The reaction [C2H3O2]* + HfCl4 → Cl* + [C2H3O2]HfCl3 at a full inhibitor layer of acetic acid (bound by AcOH + OH* → C2H3O2* + H2O; 3.4 per nm²) on OH-terminated amorphous SiO2 (4.1 OH nm⁻²) (supercell area of 1.45 nm²) was studied in r2SCAN+rVV10 (remark: an unconfirmed saddle; one patch of a glass that a learned potential made; the slab has a lower form), where its reacting Hf-O distance at the transition state equals 2.50 Å, its reacting Cl-Si distance at the transition state equals 2.76 Å, its reacting Hf-Cl distance at the transition state equals 2.45 Å and its reacting O-Si distance at the transition state equals 1.94 Å.
The reaction Hf(OiPr)4 → Hf(OiPr)3* + OiPr* (Hf(OiPr)4 = tetraisopropoxohafnium) at a full inhibitor layer of acetic acid (bound by AcOH → C2H3O2* + ½ H2; 7.4 per nm²), less one molecule per cell, on clean (110) facet of W (supercell area of 1.48 nm²) was studied in r2SCAN+rVV10 (remark: the inhibitors move aside, over an unknown barrier), where its reacting Hf-O distance at the transition state equals 2.79 Å and its reacting O-W distance at the transition state equals 3.35 Å.
Within r2SCAN+rVV10, the reaction [C5H7O2]* + Hf(OtBu)4 → OtBu* + [C5H7O2]Hf(OtBu)3* (Hf(OtBu)4 = tetrakis(tert-butoxo)hafnium) at a full inhibitor layer of acetylacetone (enol) (bound by Hacac + OH* → C5H7O2* + H2O; 3.3 per nm²), less one molecule per cell, on OH-terminated amorphous HfO2 (6.7 OH nm⁻²) (supercell area of 1.19 nm²) (remark: an unconfirmed saddle; one patch of a glass that a learned potential made) is found to have a shortest of the 4 reacting Hf–O distances at the transition state of 2.07 Å and a longest reacting Hf–O bond distance in the transition-state structure, of 4 of 4.32 Å.
The reaction [C2H3O2]* + HfCl4 → Cl* + [C2H3O2]HfCl3* at a full inhibitor layer of acetic acid (bound by AcOH → C2H3O2* + ½ H2; 7.6 per nm²), less one molecule per cell, on clean (0001) facet of Ru (supercell area of 1.57 nm²) was studied in r2SCAN+rVV10, where its reacting Hf-O distance at the transition state equals 3.05 Å, its reacting Hf-Cl distance at the transition state equals 2.51 Å and its reacting Cl-Ru distance at the transition state equals 2.58 Å.